compound, symmetry, system, functional, remark, result
β-AgLi, Pm3̄m, holes in the valence band, HSE06 + spin-orbit coupling, -, Seebeck coefficient at 300 K and a carrier concentration of 1e+18 cm⁻³ -2 μV K⁻¹; Seebeck coefficient at 300 K and a carrier concentration of 1e+19 cm⁻³ -2 μV K⁻¹; Seebeck coefficient at 300 K and a carrier concentration of 1e+20 cm⁻³ -2 μV K⁻¹; Seebeck coefficient at 300 K and a carrier concentration of 1e+21 cm⁻³ -3 μV K⁻¹
rhombohedral graphite (C), R3̄m, -, r²SCAN+rVV10, -, thermal pressure coefficient along the a axis at 300 K -1.7 MPa/K; temperature derivative of thermal pressure in the b direction at 300 K -1.7 MPa/K; thermal pressure coefficient along the c axis at 300 K 0.98 MPa/K
AlScO₃ perovskite, -, -, DFT-r2SCAN, -, (∂Eg/∂T)_V at 300 K -0.53 meV/K; fixed-lattice el-ph contribution to ΔEg(ZPR) -657 meV; constant-volume vibrational band-gap renormalisation at 300 K -730 meV
trigonal AgAsTeO₆, P3̄1c, -, DFT-r2SCAN, -, √⟨u²⟩ per Cartesian component for Ag at 0 K 0.047 angstrom; √⟨u²⟩ per Cartesian component for As at 0 K 0.035 angstrom; √⟨u²⟩ per Cartesian component for Te at 0 K 0.031 angstrom; √⟨u²⟩ per Cartesian component for O at 0 K 0.055 angstrom
monoclinic SrSiN₂, P2₁/c, at 600 K, DFT-r2SCAN, -, lattice thermal conductivity along the a axis within a single 100 nm grain 1.8 W/m·K; b-axis lattice thermal conductivity of a single 100 nm grain 2.6 W/m·K; grain-interior phonon thermal conductivity parallel to c at 100 nm grain size 3.1 W/m·K
Sr2MnAlO5, Ima2, at 300 K, r²SCAN+U, -, "median vg (heat carriers, lowest-κ direction) 2.5 km/s; median lifetime of phonons carrying heat along the worst-conducting direction 6.8 ps"
cubic Mo₂CaO₄, Fd3̄m, at 600 K, r²SCAN+U, -, median mean free path of heat-carrying phonons 26 nm; median velocity of the phonons responsible for heat conduction 2.9 km/s; median phonon lifetime (heat-carrying modes) 7.9 ps
V2C, Pbcn, -, DFT-r2SCAN, -, maximum phonon energy 92 meV
monoclinic UCa₂K₃Te₆, C2/m, at 300 K, r²SCAN+rVV10, -, phonon thermal conductivity (κph) 1.9 W/m·K; lattice thermal conductivity κl in the absence of isotopic disorder 1.9 W/m·K; lattice thermal conductivity of a polycrystal with 100 nm grains 1.4 W/m·K; lattice thermal diffusivity 1.7 mm²/s; isochoric heat capacity Cv 1.13 MJ/(m³ K); heat-capacity-weighted relative anharmonic linewidth (% of phonon frequency) 1.7
monoclinic ZnCu₂SiSe₂S₂, C2, at 300 K, DFT-r2SCAN, -, lattice thermal conductivity along the a axis within a single 100 nm grain 2.3 W/m·K; b-axis lattice thermal conductivity of a single 100 nm grain 2.4 W/m·K; grain-interior phonon thermal conductivity parallel to c at 100 nm grain size 2.5 W/m·K
monoclinic BaAs₂P, C2/m, -, r²SCAN+rVV10, -, average phonon frequency of the Ba atoms 82 1/cm; average phonon frequency of the As atoms 150 1/cm; average phonon frequency of the P atoms 287 1/cm
tetragonal ZrGeO₄, I4₁/amd, -, DFT-r2SCAN, -, computed bandgap 5.12 eV
MgSiO₃ post-perovskite, -, n-type conduction, HSE06 + spin-orbit coupling, -, Seebeck coefficient at 900 K and a carrier concentration of 1e+18 cm⁻³ -517 μV K⁻¹; Seebeck coefficient at 900 K and a carrier concentration of 1e+19 cm⁻³ -321 μV K⁻¹; Seebeck coefficient at 900 K and a carrier concentration of 1e+20 cm⁻³ -142 μV K⁻¹
triclinic CrSeO₃F, P1̄, at 300 K, r²SCAN+U, -, phonon thermal conductivity (κph) 8.7 W/m·K; lattice thermal conductivity κl in the absence of isotopic disorder 8.8 W/m·K; lattice thermal conductivity of a polycrystal with 100 nm grains 5.6 W/m·K; lattice thermal diffusivity 3.4 mm²/s; isochoric heat capacity Cv 2.55 MJ/(m³ K); heat-capacity-weighted relative anharmonic linewidth (% of phonon frequency) 1.5
PbSn3Te4, Cmmm, electrons, HSE06 + spin-orbit coupling, -, Seebeck coefficient at 300 K and a carrier concentration of 1e+18 cm⁻³ -47 μV K⁻¹; Seebeck coefficient at 300 K and a carrier concentration of 1e+19 cm⁻³ -98 μV K⁻¹; Seebeck coefficient at 300 K and a carrier concentration of 1e+20 cm⁻³ -70 μV K⁻¹
orthorhombic NbAgCs₂S₄, Fddd, -, r²SCAN+rVV10, -, E above hull 0.0 meV per atom; cohesive energy 4.21 eV per atom; volumetric mass density 3.89 g/cm3
kotoite-type Mn₃B₂O₆, -, -, r²SCAN+U, -, √⟨u²⟩ per Cartesian component for Mn at 0 K 0.045 angstrom; √⟨u²⟩ per Cartesian component for B at 0 K 0.053 angstrom; √⟨u²⟩ per Cartesian component for O at 0 K 0.056 angstrom
monoclinic Sr₅BaTe₆, C2/m, at 600 K, r²SCAN+rVV10, -, "κL,a 3.2 W/m·K; κ_lat (b axis) 3.0 W/m·K; c-axis phonon thermal conductivity kph 3.3 W/m·K"
α-Np, -, -, DFT-r2SCAN, -, maximum phonon energy 25 meV
ζ-Fe2N-type W₂C, -, -, PBEsol + spin-orbit coupling, -, "plasma frequency 4.3 eV; vF,rms 0.41 ×10⁶ m/s; D(EF) including both spins 0.53 per eV per atom; λep 0.72; transport EPC parameter 0.72; λtr-weighted median phonon energy 16 meV"
cubic AlLiNa₂H₆, Fm3̄m, -, DFT-r2SCAN, has imaginary modes, ε∞ 3.32; n 1.82; birefringence 0.000; sub-bandgap reflectance 0.085; αe 10.1 Å³ per formula unit; largest ωLO among the polar modes 1591 1/cm
half-Heusler RuZrSb, -, -, PBEsol + spin-orbit coupling, -, temperature coefficient of resistivity at 300 K 0.36 % per K; resistivity ρ at T = 77 K 9.6 μΩ cm; 8 nm wire resistivity at 300 K along the best of three axes 70 μΩ cm; current-weighted carrier mean free path ℓ (300 K) 1.8 nm; Drude momentum relaxation time at 300 K 5.2 fs; Wiedemann–Franz estimate of κe at T = 300 K 12 W/m·K
rhombohedral Be₂PbK₂F₈, R3̄m, holes in the valence band, HSE06 + spin-orbit coupling, -, max. power factor/τ (T = 300 K) 19 ×10¹⁰ W/(m K² s); max. power factor/τ (T = 600 K) 24 ×10¹⁰ W/(m K² s); max. power factor/τ (T = 900 K) 25 ×10¹⁰ W/(m K² s)
triclinic CoEr₆Br₁₀, P1̄, -, r²SCAN+rVV10, -, vibrational free energy at 50 K 20 meV per atom; vibrational free energy at 100 K 13 meV per atom; vibrational free energy at 200 K -16 meV per atom; vibrational free energy at 298 K -55 meV per atom; vibrational free energy at 600 K -222 meV per atom; vibrational free energy at 1000 K -502 meV per atom